Computed values

Compound; Symmetry; Case; Method; Lowest zone-centre optic mode frequency (negative when imaginary) [cm^-1]
Ga1 Mn1 Sn1; I4mm, #107; constrained to the MnAlSn lattice; PBEsol; 149.6